cubic HfNiCuIn (#216) by DFT-r2SCAN => E_form -0.35 eV/atom